Relaxed structures from a DFT study of these cases:
- rutile TiO2 with 2 Ca for Ti and 2 O vacancies in 8 formula units; lowest arrangement found, stress-free
- anatase TiO2 with 2 Ca for Ti and 2 O vacancies in 8 formula units; lowest arrangement found, stress-free
- α-PbO2-type TiO2 with 2 Ca for Ti and 2 O vacancies in 8 formula units; lowest arrangement found, stress-free
- brookite TiO2 with 2 Ca for Ti and 2 O vacancies in 8 formula units; lowest arrangement found, stress-free

They can include metastable forms, forms that only their symmetry keeps from distorting, and reference structures, such as a clean host or a free molecule. Many lattices were held, and may come from another functional. Learned potentials proposed many of the starting structures, and made any amorphous part.

A crystal, started in the brookite structure (CaTi3O7), loosely relaxed in PBEsol with the lattice free:
{"group": "P2_1", "cell": {"a": 5.235, "b": 5.391, "c": 10.618, "beta": 101.88}, "sites": [["Ca", "2a", 0.1889, 0.4793, 0.3385], ["O", "2a", 0.0382, 0.1047, 0.971], ["O", "2a", 0.0789, 0.3184, 0.7722], ["O", "2a", 0.2038, 0.8248, 0.7629], ["O", "2a", 0.2756, 0.5235, 0.5489], ["O", "2a", 0.3135, 0.1539, 0.2278], ["O", "2a", 0.4448, 0.7029, 0.2317], ["O", "2a", 0.4575, 0.8648, 0.0206], ["Ti", "2a", 0.1647, 0.9083, 0.1161], ["Ti", "2a", 0.3315, 0.0692, 0.8809], ["Ti", "2a", 0.342, 0.5212, 0.7126]]}

A crystal, started in the brookite structure (2 Ca, 14 O and 6 Ti atoms), relaxed in PBEsol with the lattice free:
22
Lattice="0.3788 -0.0599 5.1595 -0.2429 5.6174 -0.0634 -9.6025 0.409 -0.6764" pbc="T T T"
O -7.334 5.518 -0.548
O -5.275 4.151 -0.125
O -9.438 1.079 0.315
O -4.595 1.106 0.613
Ti -0.915 4.646 0.822
Ti -6.013 5.538 1.058
Ti -8.158 2.487 1.239
Ca -3.801 3.113 1.329
O -0.043 3.29 1.603
O -7.127 3.741 2.024
O -7.151 1.012 2.058
O -2.079 4.579 2.299
O -5 4.81 2.528
O -9.333 2.205 2.899
O -2.5 2.029 3.008
Ti -1.198 3.165 3.312
O -9.366 5.015 3.48
Ti -8.216 0.971 3.715
Ti -6.292 4.036 3.791
Ca -3.371 5.641 3.863
O -7.124 2.504 4.608
O -1.992 3.906 4.925

A crystal, started in the brookite structure (2 Ca, 14 O and 6 Ti atoms), loosely relaxed in r2SCAN+rVV10 with the lattice free:
22
Lattice="0.3768 -0.0626 5.1665 -0.2379 5.6185 -0.0667 -9.6024 0.4009 -0.674" pbc="T T T"
O -7.337 5.498 -0.55
O -5.269 4.145 -0.127
O -9.447 1.079 0.314
O -4.606 1.103 0.609
Ti -0.918 4.653 0.825
Ti -6.013 5.533 1.06
Ti -8.16 2.483 1.241
Ca -3.805 3.103 1.335
O -0.038 3.298 1.603
O -7.122 3.734 2.021
O -7.153 1.005 2.062
O -2.07 4.585 2.306
O -5.001 4.816 2.534
O -9.33 2.196 2.904
O -2.496 2.031 3.004
Ti -1.191 3.162 3.318
O -9.362 5.006 3.483
Ti -8.212 0.955 3.722
Ti -6.284 4.017 3.795
Ca -3.362 5.649 3.871
O -7.118 2.486 4.615
O -1.985 3.894 4.936

A crystal, started in the brookite structure (2 Ca, 14 O and 6 Ti atoms), loosely relaxed in LDA with the lattice free:
22
Lattice="0.3714 -0.0617 5.1123 -0.2383 5.5493 -0.0655 -9.5127 0.4004 -0.6633" pbc="T T T"
O -7.264 5.45 -0.539
O -5.217 4.092 -0.122
O -9.351 1.075 0.32
O -4.548 1.095 0.609
Ti -0.922 4.601 0.816
Ti -5.956 5.46 1.051
Ti -8.091 2.451 1.227
Ca -3.76 3.072 1.326
O -0.046 3.256 1.588
O -7.085 0.995 2.042
O -7.059 3.71 1.998
O -2.069 4.528 2.283
O -4.94 4.741 2.507
O -9.245 2.174 2.875
O -2.481 1.994 2.981
Ti -1.183 3.127 3.287
O -9.283 4.933 3.455
Ti -8.129 0.946 3.684
Ti -6.229 3.974 3.75
Ca -3.344 5.57 3.839
O -7.058 2.461 4.562
O -1.991 3.865 4.88
